Calculations on monoclinic La₂YScTe₄ in P2/m with r2SCAN+rVV10 yield a mean Bader charge (La) of 1.43 e, a mean Bader charge (Y) of 1.67 e, a mean Bader charge (Sc) of 1.54 e and a mean Bader charge (Te) of -1.52 e.
With r2SCAN meta-GGA, we obtain for Mn2Pd7Au3 in Fmmm a states at Fermi level with spin-orbit coupling of 0.54 per eV per atom.
With HSE06 hybrid DFT, we obtain for Y4SeS5 in Immm a computed least direct gap of 1.23 eV and a computed band gap with spin-orbit coupling of 1.20 eV.
With r2SCAN+rVV10, we obtain for BaCa2SnBr8 in P2/m an energy above hull of 63 meV/atom, a cohesive energy of 3.76 eV/atom, a density of 3.83 g/cm³ and a formation energy with spin-orbit coupling of -1.928 eV/atom.
Measurements on Li2CuO2 (Immm) find a density of 3.68 g/cm³ (single crystal, X-ray diffraction). With r2SCAN meta-GGA, we obtain for Li2CuO2 in C2/m a shear modulus of 54.0 GPa, a Young's modulus of 137 GPa, a Poisson ratio of 0.27, a density of 3.98 g/cm³, a hydrostatic bulk modulus of 88.1 GPa and a universal anisotropy index of 1.8.
Calculations on monoclinic SrV(PO₄)₂ in C2/m with r2SCAN+U yield a largest spin moment within a sphere of 0.80 μB.
With r2SCAN meta-GGA, we obtain for rhombohedral Rb₈Tl₁₁ in R3̄c a formation energy of -0.20 eV/atom.
With HSE06 hybrid DFT, we obtain for CsTiPo2 in C2/c a computed least direct gap of 1.79 eV and a computed band gap with spin-orbit coupling of 1.77 eV.
With r2SCAN meta-GGA, we obtain for monoclinic Ca₂ScZrAs₄ in P2/m a mean Bader charge (Ca) of 1.42 e, a mean Bader charge (Sc) of 1.68 e, a mean Bader charge (Zr) of 1.84 e and a mean Bader charge (As) of -1.59 e.
Calculations on the 99Ru Mössbauer spectrum of Li2RuF6 in P42/mnm with r2SCAN meta-GGA yield an isomer shift against Ru metal (Ru) of -0.32 mm/s, a quadrupole coupling (Ru) of 1.74 mm/s, a field gradient Vzz (Ru) of 22.5 ×10²¹ V/m² and a field gradient's asymmetry (Ru) of 0.13.
With r2SCAN+rVV10, we obtain for rhombohedral GdH₂Br in R3̄m a bulk over shear modulus of 1.58, a longitudinal sound speed of 3.41 km/s, a transverse sound speed of 1.99 km/s, a mean sound speed of 2.21 km/s, a Debye temperature of 261 K and a minimum lattice thermal conductivity of 0.65 W/(m K).
Calculations on orthorhombic YAgSeS in Cmm2 with r2SCAN meta-GGA yield a bulk modulus of 65 GPa.
Calculations on tetragonal La₂RhIrAs₂O₂ in P4̄m2 with r2SCAN meta-GGA yield a formation energy of -2.11 eV/atom.
Calculations on monoclinic KNd(SO₄)₂·H₂O in P2₁/c with r2SCAN meta-GGA (remark: 4f levels left out) yield an energy above hull of 2 meV/atom and a density of 3.37 g/cm³.
With r2SCAN+rVV10, we obtain for orthorhombic Cs₂PaSe₃ in Cmcm an electron mass (along c) of 13 m_e.
Calculations on trigonal BaCaPd₂As₂ in P3̄m1 with r2SCAN meta-GGA yield an electrons per atom (filled shells, Ba 5p) of 6.0, a band centre from the Fermi level (filled shells, Ba 5p) of -13.22 eV, an electrons per atom (filled shells, Pd 4d) of 9.4, a band centre from the Fermi level (filled shells, Pd 4d) of -2.80 eV, an electrons per atom (filled shells, As 4s) of 1.7 and a band centre from the Fermi level (filled shells, As 4s) of -10.67 eV.